Computed values

Q: What does r²SCAN+rVV10 give for Ba1 Mn1 Pu1 Se4 in P2₁/m, #11?
A: The formation energy from the elements is -1.62 eV atom⁻¹.

Task: estimate the r²SCAN+rVV10 result for C₁₀H₆N₂S₃ in P2₁, #4.
Answer: formation energy from the elements 0.12 eV atom⁻¹

Q: What does r²SCAN+rVV10 give for NaU2Se6 in Immm?
A: The formation energy from the elements is -1.30 eV atom⁻¹.

Q: What does r2SCAN give for WFe2Ni in P4/mmm?
A: The formation energy from the elements is 0.20 eV atom⁻¹.

Q: What does r2SCAN give for Ir8 Zn1 in I4/mmm, #139?
A: The formation energy from the elements is 0.03 eV atom⁻¹.

Q: What does r2SCAN give for C2 Er1 Mo1 in Pnma, #62?
A: The formation energy from the elements is -0.41 eV atom⁻¹.

Q: What does r2SCAN give for SrPdCu in P-6m2?
A: The formation energy from the elements is -0.36 eV atom⁻¹.

Task: estimate the r2SCAN result for Cd1 Ce1 Co1 in Cmcm, #63.
Answer: formation energy from the elements -0.17 eV atom⁻¹